Calculated properties

Ru [P6₃/mmc], Ni substituting for Ru at the I2 intrinsic stacking fault on (0001) | RPBE on r2SCAN geometries (remark: not checked against measurements) | E_seg at the site nearest the fault plane, negative for binding -0.206 eV
Al in place of one Si atom in the top plane of the Co/Si-terminated CoSi(100) surface | BEEF-vdW on rescaled rev-vdW-DF2 geometries (remark: the same calculation in rev-vdW-DF2 missed its lab check on pure metals) | segregation energy relative to the equivalent site 4.4 Å below the surface (negative if this site is favored) 0.15 eV
CSi [P6₃mc], Si_C at a single Shockley stacking fault (1SSF) of type (3,1) on (0001), 4H polytype, Zhdanov numbers counted towards the Si face, charge 0 | HSE06 on r2SCAN geometries (VASP) (remark: not checked against measurements) | segregation energy E_seg from a cubic site in the bulk to the site nearest the stacking-fault plane (negative values indicate attraction) 0.007 eV
Cu [Fm3̄m], Cu-site Mo at the (111) ISF | RPBE on r2SCAN geometries (remark: not checked against measurements) | E_seg at the site nearest the fault plane, negative for binding 0.056 eV | minimum segregation energy among sites near the fault, negative if attractive -0.010 eV
GaP [F4̄3m], Ga-site Si at the (111) ISF, charge +1 | PBEsol on rescaled r2SCAN geometries (VASP) (remark: not checked against measurements; uncertain by about 0.005 eV from the potential step across the fault) | dopant segregation energy at the site closest to the fault plane, taken from the side of the polar fault with the lower dopant energy, negative values meaning segregation is favored 0.000 eV | dopant segregation energy at the most favorable site near the fault, taken from the side of the polar fault with the lower dopant energy, negative values meaning segregation is favored -0.011 eV
SeZn [F4̄3m], Zn-site Al at the (111) ISF, charge +1 | PBEsol on r2SCAN geometries (remark: not checked against measurements) | dopant segregation energy at the site closest to the fault plane, taken from the side of the polar fault with the lower dopant energy, negative values meaning segregation is favored -0.005 eV | dopant segregation energy at the most favorable site near the fault, taken from the side of the polar fault with the lower dopant energy, negative values meaning segregation is favored -0.010 eV
AlN [P63mc], interstitial Na at the inversion domain boundary of the type IDB* on (10-10), charge +1 | HSE06 on r2SCAN geometries (remark: not checked against measurements) | segregation energy at the lowest-energy site in the fault (negative = bound) -1.245 eV
W in place of one Si atom 3.1 Å below the Ni-terminated δ-Ni2Si(100) surface, axes b < a < c | RPBE on rescaled rev-vdW-DF2 geometries (remark: the same calculation in rev-vdW-DF2 missed its lab check on pure metals; reference state: metastable, as a structure with a displaced host atom lies lower) | segregation energy relative to the equivalent site 3.5 Å below the surface (negative if this site is favored) 0.04 eV